Computed values

LaIrAl3 in I4mm by PBEsol → heat of formation -0.65 eV per atom
Y2ScInN4 in Cmmm by PBEsol → heat of formation -1.34 eV per atom